Calculated properties

At the r2SCAN level, the Li3Ca2PN4 (10-1) surface (P21/m) shows a specific surface energy of 1.01 J/m^2.
According to r2SCAN, the Ba-Pd compound BaPd5 (Pnma) has a shear elastic modulus of 28 GPa and a Young's modulus of 77 GPa.
According to r2SCAN+rVV10, Sc4N3Br (P63/mmc) has a calculated band-gap energy of 0.00 eV.
According to r2SCAN, the magnesium thallium tin arsenide Mg2TlSn2As5 (C2) has an atomic volume of 28.3 Å^3/atom.